DFT results

crystal	space group	functional	remark	energy of mixing from Pt2Ni3 and Pt2Pd3 in the C2/m structure [meV/atom]
intermetallic Pt2NiPd2	#8	DFT-LDA	doubtful: it includes the strain energy of another functional's geometry	27.81